diamond cubic Si, defect pair of As on a lattice site and Pt on a lattice site (As_Si–Pt_Si), charge -1, spin 1, about C3v symmetry, nucleus: Si with 3 Si at 2.34 to 2.36 Å and 1 As at 2.37 Å, 3.88 Å from the atom with the most spin, mean of 3 alike
functional: PBEsol on HSE06 geometries
remark: the ground state is unsure; sensitive to the k-mesh; rough, as it's sensitive to the k-mesh; the isotropic part lacks core polarization
isotropic ²⁹Si hyperfine parameter A_iso: -3.79 MHz
anisotropic part b of the silicon-29 hyperfine interaction (where A∥ = a + 2b): -0.67 MHz